Computed values

Formula & Case & Method & Shortest Ta-Mo distance [Å] & Bader charge of the Ta solute [e] & Expansion normal to the boundary, relative to the clean one [Å] \\
\hline
Ta at the Σ9 (221)[1-10] symmetric tilt grain boundary in bcc Mo & substituting for Mo, 3.36 solute atoms per nm² & DFT (r2SCAN) & 2.72 & 0.77 & 0.00 \\